DFT results

Q: What does hybrid DFT (HSE06) give for a neutral Al vacancy in Ca5Mg4Al (P4/mmm) (40-atom cell)?
A: The near-Fermi-level density of states (DOS, window half-width ≈ 0.4 eV) is 0.644 states/eV per atom.

Q: What does r²SCAN+rVV10 give for Zn substituting for Si in Mg2SiO4 (P-3m1) (1 in 6)?
A: The total spin magnetic moment of the cell is 2 μ_B and the largest atomic spin magnetic moment is 0.479 μ_B.